Calculated properties

Formula; Symmetry; Method; Calculated lowest direct bandgap [eV]
Y₂O₂Te (yttrium oxytelluride); #139; r²SCAN; 2.768